Q: What does PBEsol+D3 give for the (100) surface of Cd2ZnS2Se in I-4m2 (6.1 Å film)?
A: The EA is 3.87 eV.

Task: estimate the AM05 result for the point defect La_Ba in cubic barium fluoride (1 out of 8) (remark: doubtful: it includes the strain energy of another functional's geometry).
Answer: substitution energy E_sub 2.11 eV

Task: estimate the DFT-PBEsol result for a (001) film of Al2Cu (about 13 Å thick ({111} on the underlying cubic axes)).
Answer: electronic density of states near the Fermi level (within about 0.2 eV) 0.364 states/eV per atom

Task: estimate the DFT-PBEsol result for the point defect Zn_Ga in Zr2Fe3Ga in P63/mmc, no. 194 (1 out of 6).
Answer: a-axis length 4.947 angstrom, c 8.053 angstrom, ⟨d⟩ from the doped site to its 6 NNs 2.499 angstrom and per-atom volume change ΔV/V_0 -0.168 %